Computed values

the reaction (CH3)2NNH2* → N(CH3)2* + NH2* on Rh(111) precovered with 2.5 Me-amd per nm² (1.57 nm² cell, Me-amd: N,N'-dimethylacetamidinate) was studied in rev-vdW-DF2, where its N···N distance in the TS, breaking bond equals 2.00 Å, its absolute value of the transition-state imaginary frequency, frozen slab equals 216 1/cm, its q_ads(TS), net Bader charge equals -0.10 e and its ZPE difference between transition state and initial state equals -0.11 eV.
the reaction (CH3)2NNH2* → N(CH3)2* + NH2* on Ru(0001) precovered with 3.1 Me-amd per nm² (1.59 nm² cell, Me-amd: N,N'-dimethylacetamidinate) was studied in rev-vdW-DF2 (remark: the barrier may be too high, as the path starts above the reactants' lowest state), where its N···N distance in the TS, breaking bond equals 1.86 Å, its absolute value of the transition-state imaginary frequency, frozen slab equals 410 1/cm, its q_ads(TS), net Bader charge equals -0.15 e and its ZPE difference between transition state and initial state equals -0.04 eV.